First-principles data

BiZr [P2$_{1}$3, cubic] by r²SCAN => ΔE$_{f}$ -0.47 eV/atom